DFT results

When Ca4Sb2Te in Fd-3m, no. 227 is calculated with derived from HSE06, and from the study of self-trapping (r2SCAN+rVV10, with the carrier's self-interaction removed), with any spin-orbit correction, the calculated band gap, with any spin-orbit shift, less the depth of the self-trapped hole's level is 0.99 eV.
We ran derived from HSE06, and from the study of self-trapping (r2SCAN, with the carrier's self-interaction removed), with any spin-orbit correction on Al2SeS2 in I41md and found that its calculated band gap, with any spin-orbit shift, less the depth of the self-trapped hole's level is 3.13 eV.
When the barium calcium oxide Ba2CaO3 in P-3m1, no. 164 is calculated with derived from HSE06, and from the study of self-trapping (r2SCAN, with the carrier's self-interaction removed), with any spin-orbit correction, the calculated band gap, with any spin-orbit shift, less the depth of the self-trapped hole's level is 2.32 eV.
We ran derived from HSE06, and from the study of self-trapping (r2SCAN, with the carrier's self-interaction removed), with any spin-orbit correction on Pb6SiO8 in P6_3mc, no. 186 and found that its calculated band gap, with any spin-orbit shift, less the depth of the self-trapped hole's level is 2.32 eV.
When the silver magnesium gallium sulfide AgMg2GaS4 in I-42m, no. 121 is calculated with derived from HSE06, and from the study of self-trapping (r2SCAN, with the carrier's self-interaction removed), with any spin-orbit correction, the calculated band gap, with any spin-orbit shift, less the depth of the self-trapped hole's level is 2.75 eV.
When Al5O8H in P6_3mc, no. 186 is calculated with derived from HSE06, and from the study of self-trapping (r2SCAN, with the carrier's self-interaction removed), with any spin-orbit correction, the calculated band gap, with any spin-orbit shift, less the depth of the self-trapped hole's level is 4.54 eV.
We ran derived from HSE06, and from the study of self-trapping (r2SCAN, with the carrier's self-interaction removed), with any spin-orbit correction on barium zinc oxide in P3_121, no. 152 and found that its calculated band gap, with any spin-orbit shift, less the depth of the self-trapped hole's level is 3.20 eV.
We ran derived from HSE06, and from the study of self-trapping (r2SCAN, with the carrier's self-interaction removed), with any spin-orbit correction on the magnesium titanium oxide Mg6TiO8 in Fm-3m, no. 225 and found that its calculated band gap, with any spin-orbit shift, less the depth of the self-trapped hole's level is 3.61 eV.